* the gas-phase reaction ZrI(NMe2)3 → Zr(NMe2)3 + I: r²SCAN-D4//PBE0-D3(BJ) (remark: not checked against measurements) ΔH_diss(298 K) of the bond 383.0 kJ/mol
* α-cristobalite SiO2(101) with 4.9 single silanols per nm², etch step (*CH2)SiF2(CH3) + HCl(g) → *CH3 + SiClF2(CH3)(g) (HCl breaking the last Si-C back bond), 1.63 nm² cell: HSE06-D3(BJ)//r²SCAN+rVV10 with a ωB97M-V cluster correction (remark: not checked against measurements) adsorption energy of the pre-reaction complex (negative if exothermic) -0.45 eV, ΔE (separated reactants → separated products) -0.54 eV, energy of reaction from infinitely separated reactants to surface-bound products prior to desorption -1.00 eV, desorption energy E_des of the volatile product 0.46 eV
* gas-phase reaction ZrCl3(dmae) → ZrCl3 + dmae, dmae: 2-dimethylaminoethoxo: a collision-limit estimate on CCSD(T)//PBE0-D3(BJ) (remark: not checked against measurements) log10 k∞ (s⁻¹), upper bound, 200 °C -41.5, log10 k∞ (s⁻¹), upper bound, 300 °C -30.7, log10 k∞ (s⁻¹), upper bound, 400 °C -23.1
* 2H-WS2 (P63/mmc), Ta replacing W (Ta_W), 2H polytype, experimental lattice constants, charge state -1: r²SCAN average partial charge from Bader analysis of 6 sulfur atoms 2.4 Å away from the defect center -0.75 e, average partial charge from Bader analysis of 6 tungsten atoms 3.2 Å away from the defect center 1.32 e, average partial charge from Bader analysis of 3 sulfur atoms 4.0 Å away from the defect center -0.69 e
* In-Ga-Zn oxide (amorphous, 5:1:3 metal atomic ratio), O atom (bonded to 2 In and 2 Zn; 3.45 Å from the defect) at an O vacancy holding one H (charge -1; as H on metal; the missing O was bonded to 1 Ga and 2 Zn; nearest metals In at 1.6 Å, In at 1.8 Å, Zn at 1.9 Å, Zn at 3.5 Å and In at 3.6 Å): LAK on r²SCAN geometries (remark: such values missed their lab check; a learned potential made the glass; it may ionize in a larger cell; metals trap two of the electrons, and in HSE06 such forms are almost never as stable as charge +1) ¹⁷O NMR quadrupolar coupling parameter C_Q -2.42 MHz
* In-Ga-Zn oxide (amorphous, 1:3:6 metal atomic ratio), H atom (neighbours Ga at 1.59 Å (which has 3 O); nearest O at 2.54 and 2.71 Å) at interstitial H (charge -1; as H on metal; nearest metals Ga at 1.6 Å, Ga at 2.3 Å, Zn at 2.6 Å, Zn at 3.1 Å and Zn at 3.3 Å): HSE06 on r²SCAN geometries (remark: such values missed their lab check, which had only other elements; a learned potential made the glass; usually not the lowest form at this charge) C_Q(²H) 0.076 MHz, EFG asymmetry parameter η 0.07
* non-crystalline HfO2 with 6.7 surface OH groups per square nanometer, reaction CH3O3S* + H* → MeSO3H at a full inhibitor layer of methanesulfonic acid (bound by MeSO3H + OH* → CH3SO3* + H2O; 4.2 per nm²), 1.19 nm² surface unit cell: rev-vdW-DF2//r²SCAN+rVV10 (remark: r2SCAN+rVV10 missed its lab check on layers' densities and losses; one patch of a glass that a learned potential made) reaction energy ΔE, products fully separated 2.01 eV
* amorphous InZnO_x (In/Zn = 1/2), O atom (bonded to 2 In and 2 Zn; 2.85 Å from the defect) (the lower in shift of 2 such) at an O vacancy holding two H (charge 0; as two H on metals; the missing O was bonded to 4 In; nearest metals In at 2.3 Å, In at 2.6 Å, In at 2.6 Å, In at 2.8 Å and Zn at 3.0 Å): r²SCAN (remark: not checked against measurements; a learned potential made the glass; with the core hole its sign may differ) O 1s binding energy shift in the initial-state approximation, relative to the O mean in the pristine film 0.21 eV, O 1s BE shift (initial state only, same atom, defective minus pristine) 0.09 eV
* AlCpI2 adsorbed on Al-terminated Al3Ti(110): optB88-vdW//rev-vdW-DF2 (remark: the same calculation in rev-vdW-DF2 missed its lab check on binding energies; some starts fell apart, so it may be short-lived) free energy of adsorption with harmonic vibrational contributions at 200 °C and 10 Pa -1.02 eV, free energy of adsorption with harmonic vibrational contributions at 300 °C and 10 Pa -0.74 eV, free energy of adsorption with harmonic vibrational contributions at 400 °C and 10 Pa -0.47 eV
* H-transfer step from adsorbed CH3N(CH2)CH3 to the W(110) surface, CH3N(CH2)CH3* → CH3N(CH)CH3* + H*: harmonic transition-state theory on r²SCAN+rVV10//rev-vdW-DF2 (remark: the same calculation in rev-vdW-DF2 missed its lab check on barriers) lg(k_fwd/s⁻¹) at 200 °C 9.0, lg(k_fwd/s⁻¹) at 300 °C 9.7, lg(k_fwd/s⁻¹) at 400 °C 10.2, log10 of the reverse reaction rate per site in s⁻¹ at unit coverages and 300 °C 3.5
* the gas-phase dissociation SiCpH⁻ (rearranged) → SiH⁻ + Cp: ωB97M-V//ωB97X-D3(BJ) (remark: not checked against measurements) energy change on dissociation at 0 K 2.41 eV
* the intermediate in the aqueous cleavage of the Ga-As bond of Ga(OH)2(H2O)-AsH2 (a cluster model of GaAs) by OH⁻, 1 further explicit water, etchant at 1 mol/L, hydrolysis; at this point: with the bond broken and no new group other than water on the metal: ωB97M-V/SMD//B3LYP-D4 IAO-derived charge of the gallium center 1.38 e, intrinsic atomic orbital (IAO) charge of the departing arsenic -0.64 e
* MoO2(C2H5)I adsorbed on the Mo(110) surface: RPBE//rev-vdW-DF2 (remark: the same calculation in rev-vdW-DF2 missed its lab check) energy of formation from Mo(s), CH4(g), HI(g), H2O(g) and H2(g) -1.40 eV
* amorphous InGaZnO4 (cooled at 3 K/ps), In atom (with a share of the trapped electrons; neighbours O at 2.13, 2.15, 2.18 and 2.53 Å; nearest metal In at 2.82 Å; 3.31 Å from the defect) at interstitial H (charge -1; as a hydroxyl; nearest metals In at 2.3 Å, Ga at 2.5 Å, In at 2.5 Å, Ga at 2.8 Å and Zn at 3.0 Å): HSE06 on r²SCAN geometries (remark: such values missed their lab check, which had only other elements; a learned potential made the glass; metals trap two of the electrons, and in HSE06 such forms are almost never as stable as charge +1) C_Q (e²qQ/h) of ¹¹⁵In 397 MHz, EFG asymmetry parameter η 0.40
* β-Si3N4(0001) with Cl and NH coverages of 6.0 and 6.0 nm⁻², etch step (*N)2(*NH)SiCl + HF(g) + HF(g) → (*N)2(*NH)SiF + HCl(g) + HF(g) (HF replacing Cl, with a second HF as the proton's relay), 1.50 nm² supercell: transition-state theory on HSE06-D3(BJ)//r²SCAN+rVV10 with a ωB97M-V cluster correction (remark: r2SCAN+rVV10 missed its lab check on barriers) log10(k/s⁻¹) for barrier crossing from the adsorbed state at 25 °C -19.2, log10(k/s⁻¹) for barrier crossing from the adsorbed state at 250 °C -6.6, log10(k/s⁻¹) for barrier crossing from the adsorbed state at 600 °C 0.0
* Ga2O3 (C2/m), β-Ga2O3 structure, b < c < a, β = 104°, (100)[00-1] shear, other stress components relaxed: PBEsol (remark: the same calculation in r2SCAN missed its lab check) theoretical strength in shear τth (first local maximum of the Cauchy stress) 14.1 GPa
* gaseous SiH2Cl2, name: dichlorosilane (DCS): PBE0-D3(BJ)//ωB97X-D3(BJ) (remark: not checked against measurements) vertical detachment energy of the anion 2.59 eV
* Be-doped, O-deficient tetragonal HfO2 (P42/nmc) with Be on 3.12% of cation sites and compensating vacancies on 1.56% of O sites, lattice-matched to the polar phase's (001) plane under -2% biaxial strain, own minimum-energy orientation, cation disorder from a single Hf31BeO63 SQS: r²SCAN+rVV10 (remark: not checked against measurements; the tetragonal cell is distorted, and is tetragonal only on average) mean high-frequency relative permittivity 4.68
* ordered Hf0.5Zr0.5O2 (Pc), H–C defect pair (H_i–C_O), polar orthorhombic phase, Hf and Zr in alternate (001) planes, charge 0, spin 1/2, on the O site with 2 Hf and 1 Zr at a mean 2.11 Å, about C1 symmetry, nucleus: Hf with 6 O at 2.05 to 2.23 Å, 1 C at 2.29 Å and 1 H at 2.48 Å, 2.29 Å from the atom with the most spin: r²SCAN on HSE06 geometries (remark: this charge is never the stable one; the isotropic part lacks core polarization) Hf-177 isotropic HFCC 99.4 MHz, ¹⁷⁷Hf anisotropic hyperfine parameter b (A∥ = a + 2b) 13.1 MHz
* In-Ga-Zn oxide (amorphous, 1:1:4 metal atomic ratio), Ga atom (bonded to 5 O; 2.74 Å from the defect) at interstitial H (charge -1; as a hydroxyl; nearest metals Zn at 2.3 Å, In at 2.6 Å, Ga at 2.7 Å, In at 2.8 Å and Ga at 2.8 Å): LAK on r²SCAN geometries (remark: such values missed their lab check; a learned potential made the glass; it may ionize in a larger cell; metals trap two of the electrons, and in HSE06 such forms are almost never as stable as charge +1) C_Q (e²qQ/h) of ⁷¹Ga 21.5 MHz
* monoclinic ZrO2 (P21/c), K replacing Zr (K_Zr): r²SCAN Bader charge of the K atom in charge state +1 0.83 e, Bader charge of the K atom in charge state 0 0.80 e, Bader charge of the K atom in charge state -1 0.80 e, Bader charge of the K atom in charge state -3 0.79 e
* wurtzite AlN (P63mc), Si replacing Al (Si_Al), net spin moment: 1 μB for charge 0, 0 μB for charge -1: HISS (remark: one charge is never the lowest (negative U); such values missed their lab check) full width at half maximum of the emission band at 0 K for hole capture at charge -1 0.68 eV
* *CH2C(C)CH → *CH2CC + *CH on the Al-terminated (100) facet of RuAl: RPBE//rev-vdW-DF2 (remark: not checked against measurements) reaction energy relative to isolated adsorbed species, without coadsorbate interactions 0.10 eV
* gas-phase dissociation PH2(OiPr) → PH(OiPr) + H: r²SCAN-D4//ωB97X-D3(BJ) (remark: not checked against measurements) BDE(0 K) 3.11 eV